Compound	Symmetry	System	Functional	Density of states N(E) averaged over approximately E_F ± 0.4 eV [states/eV per atom]
CaLaGa₄	F4̄3m	-	r2SCAN+SOC	0.497
BaSrAu2P2	Pmm2	2 + 2 superlattice	optPBE-vdW	0.250